| Compound | Symmetry | System | Functional | Remark | Result |
|---|---|---|---|---|---|
| gas-phase dissociation Hf(iPr)Cl3⁺ → Hf(iPr)Cl2 + Cl⁺ | - | - | ωB97M-V//ωB97X-D3(BJ) | not checked against measurements | fragmentation energy at 0 K 9.90 eV |
| gaseous AgCl(PH3)⁻ | - | doublet, anion of: chloro(phosphine)silver | ωB97X-D3(BJ) | - | Hirshfeld charge on Ag -0.08 e; Hirshfeld charge on Cl -0.60 e; net Hirshfeld charge of the phosphine fragment -0.32 e; unpaired spin population on silver from Hirshfeld analysis 0.44; unpaired spin population on chlorine from Hirshfeld analysis 0.04; Hirshfeld spin population of the coordinated phosphine 0.52 |
| CCHCO adsorbed on the Ir(111) surface | - | - | rev-vdW-DF2 | - | shortest adsorbate-to-substrate C–Ir bond distance 1.98 Å; r_max(C–C), adsorbate-internal bonds 1.51 Å; carbon–hydrogen bond length in the adsorbate 1.09 Å; carbon–oxygen bond length in the adsorbate 1.20 Å |
| amorphous SiO2 surface with an OH density of 4.1 nm⁻² | - | reaction O-[C3H9Si]* + CoCp2 → O-Co(C5H5)* + [C3H9Si]C5H5 (CoCp2 = bis(cyclopentadienyl)cobalt) at a full inhibitor layer of (dimethylamino)trimethylsilane (bound by SiMe3(NMe2) + H* → SiC3H9* + C2H7N; 2.8 per nm²), 10 Pa gas pressure, 1.45 nm² cell | transition-state theory on optB88-vdW//r2SCAN+rVV10 | not checked against measurements; from a constrained structure, not a true saddle; one patch of a glass that a learned potential made; the slab has a lower form; with estimated vibrations | log k (base 10, k in s⁻¹) for the surface reaction from the adsorbed state at 250 °C -22.0 |
| dissociative electron ionisation of isolated B(SiH3)Cl2 (products: BCl2, SiH3⁺, 2 e⁻) | - | - | PBE0-D3(BJ)//ωB97X-D3(BJ) | not checked against measurements | Eth (thermochemical, 0 K) 11.76 eV |
| the reaction Ru(cymene)* + O* → Ru(cyclo[C(C(CH3)2)CHCHC(CH3)CHCH])* + OH* on Ru(10-11) | - | cymene: p-cymene | r2SCAN+rVV10//rev-vdW-DF2 | the same calculation in rev-vdW-DF2 missed its lab check; the barrier may be too low, as DFT didn't follow the whole path | activation energy relative to the separately adsorbed reactants 1.56 eV |
| aqueous cleavage of the Si-H bond of Si-H at a corner of a ten-atom cage cut from silicon and capped with H, as on a (111) face (a cluster model of silicon) by HF2⁻ | - | associative pathway, 3 additional explicit waters, etchant concentration 1 mol/L | PBE0-D3(BJ)/SMD//B3LYP-D4 | this method missed its lab check | G_rel of the reactant complex (RC) at 25 °C, with the infinitely separated reactants set to zero 30.5 kJ mol⁻¹; free energy of TS1 with respect to the isolated reactants at 25 °C (Si–F formation with 2 H transfers) 76.5 kJ mol⁻¹; relative Gibbs energy of the intermediate adduct (25 °C, separated reactants taken as zero) 67.8 kJ mol⁻¹; free energy of the Si–H cleavage/H-transfer transition state TS2 at 25 °C relative to the reactants at infinite separation 121.0 kJ mol⁻¹; Gibbs free energy change from the separated reactants to the product complex at 25 °C 10.2 kJ mol⁻¹ |
| otherwise H-covered 4H-SiC(0001) with bilayer steps | - | reaction H(g) + Cl* → HCl(g) (abstraction by a radical) at a surface C atom at a step's edge, a neighbouring C bears H, 2.62 nm² cell | transition-state theory on RPBE//r2SCAN+rVV10 | r2SCAN+rVV10 missed its lab check on barriers | log10(rate/s⁻¹) per free site from the gas at 1 Torr, 1100 °C 5.4 |
| monoclinic hafnium oxide | - | Pd interstitial defect | DD-RSH-CAM | a lower state may be missing; this method missed its lab check on levels | zero-phonon line energy E_ZPL for capture of a hole by the defect with charge +1 3.53 eV; relaxation energy for hole capture in charge state +1 1.50 eV; mean phonon energy ħω for hole capture at q = +1 60 meV; HR factor S, lower limit (h⁺ capture, charge state +1) 25.0; classical barrier ΔEb for non-radiative hole capture in the +1 charge state 0.69 eV; luminescence peak if a centre of charge +1 captures a hole radiatively 2.03 eV |
| gas-phase dissociative ionization e⁻ + Ru(allyl)I(CO)3 → Ru(allyl)(CO)3⁺ + I + 2 e⁻ | - | - | B2GP-PLYP-D3(BJ)//ωB97X-D3(BJ) | not checked against measurements | Eth (thermochemical, 0 K) 9.40 eV |
| Sr-Cd compound SrCd2 | Imma | r2SCAN-relaxed structure, a < b < c | LAK + Boltzmann transport with a constant mean free path | the same calculation in r2SCAN missed its lab check | 295 K ordinary Hall coeff. (low field, B along a, − for electrons, + for holes) -2.91 ×10⁻¹⁰ m³/C; weak-field ordinary Hall coefficient at 295 K with the magnetic field along the b axis 1.63 ×10⁻¹⁰ m³/C; RH (ordinary, B → 0, B ∥ c, T = 295 K, negative if electron-like) 1.29 ×10⁻¹⁰ m³/C; direction-averaged initial slope dρ_H/dB of the ordinary Hall resistivity at 295 K (negative if electron-like) 0.005 ×10⁻¹⁰ m³/C |
| adsorbed N2O on bare Rh(111) | - | intact molecule, surface coverage 1.01 nm^-2 | vdW-DF2 | at best metastable, as a reacted form is lower in r2SCAN+rVV10 | shortest N(adsorbate)-Rh(surface) bond length 2.04 Å |
| gaseous NbF4(NHMe) | - | name: tetrafluoro(methylamido)niobium | r2SCAN-D4//ωB97X-D3(BJ) | not checked against measurements; the ion is at best metastable | adiabatic ionisation energy 9.05 eV |
| B3 aluminum phosphide | - | C interstitial defect | HSE06 | a lower state may be missing; this method missed its lab check on levels | ZPL energy for electron capture by the +1 charge state 1.43 eV; Franck-Condon shift dFC for capture of an electron by a center of charge +1 0.35 eV; average phonon energy for electron capture in charge state +1 68 meV; lower-bound estimate of the Huang–Rhys parameter S for electron trapping in charge state +1 5.1; classical ΔEb for nonradiative electron capture at charge +1 0.85 eV; emission peak energy for radiative electron capture in charge state +1 1.08 eV |
| Ga-doped rocksalt Zn0.67Mg0.33O with Ga on 12.5% of cation sites and charge-compensating cation vacancies on 6.25% | - | zero stress, one Zn23Mg16Ga6O48 special quasirandom structure (SQS) | r2SCAN+rVV10 | this method missed its lab check | energy relative to the wurtzite phase -53.7 meV per formula unit |
| isolated neutral O–Ti diatomic system | - | lowest electronic state found, interaction energy divided by the bare nuclear Coulomb repulsion | scalar-relativistic r2SCAN | not checked against measurements | screening function at r = 0.4 Å 0.124; screening function at r = 0.45 Å 0.103; screening function at r = 0.5 Å 0.0844; screening function at r = 0.6 Å 0.0538 |
| atomic hydrogen adsorbed on the Al–Rh-terminated (110) surface of RhAl | - | 1.3 H atoms per nm², energetically preferred site | rev-vdW-DF2 | - | height of H relative to the top atomic plane of the clean surface 0.91 Å; d_min(H–Rh) 1.85 Å; d_min(H–Al) 1.99 Å; net Bader charge of H -0.33 e |
| the gas-phase reaction SiCl2(CO) → SiCl2 + CO | - | - | ωB97M(2)//PBE0-D3(BJ) | not checked against measurements | bond strength as the dissociation enthalpy at T = 298 K -8.2 kJ mol⁻¹ |
| bare Ta(110) surface | - | ordered monolayer of the carboxylic acid C13H26O2 (R-COOH → RCOO* + ½ H2, R = dodecyl), surface density 3.72 molecules per nm², 2 in each cell | rev-vdW-DF2 | a carboxylate has bent over, and binds through its carbon too | n(gauche) for the tail bonds 0 per cell; average number of molecule–surface bonds 7.5 per molecule; mean O_ads–Ta_surf bond length 2.18 Å; mean C_ads–Ta_surf bond length 2.54 Å |
| wurtzite cadmium selenide | P63mc | Ru interstitial defect | r2SCAN+rVV10 with HSE06 band edges | a lower state may be missing; such peaks were too low in GaN | luminescence peak if a centre of charge 0 captures a hole radiatively 1.02 eV |
| clean Si(111)-2×2 with adatoms | - | band of the antisymmetric Si-H stretch of SiH2 bonded to C and Si (one mode per cell) at the reacting site after the step SiH3CH3(g) → SiH2CH3* + H* (at an adatom and the nearest rest atom (bare Si and bare Si)), 1.5 nm² cell | PBEsol | not checked against measurements; the product may have lower forms; rough, from few k-points | infrared band strength per cell, summed over the two in-plane axes 130 km/mol |
| CHNH2(ads) → CNH2(ads) + H(ads) on the Mo(111) surface | - | - | r2SCAN+rVV10//rev-vdW-DF2 | not checked against measurements | reaction energy relative to isolated adsorbed species, without coadsorbate interactions -0.74 eV |
| (001) SnF4 | - | reaction Sn* + 4 F* + HI(g) → Sn vacancy + SnF3I(g) + HF(g) at a top Sn atom (originally bonded to 6 F), A = 1.65 nm² per surface cell | rev-vdW-DF2//r2SCAN+rVV10 | r2SCAN+rVV10 missed its lab check on which materials etch | ΔE_overall per atom removed 2.52 eV |
| InGaZnO4 | P2/m | Al on Zn's site next to interstitial O, Ga and Zn ordered in rows, charge 0, spin 1/2, about C1 symmetry, nucleus: O with 1 Al at 1.79 Å, 1 Ga at 1.82 Å and 1 O at 2.05 Å, part of the defect and with the most spin | r2SCAN on HSE06 geometries | this charge is never the stable one; in a test radical the isotropic part was over 25% off the all-electron value | isotropic part of the ¹⁷O hyperfine tensor -89.9 MHz; anisotropic ¹⁷O hyperfine coupling constant b (A∥ = a + 2b) -84.5 MHz |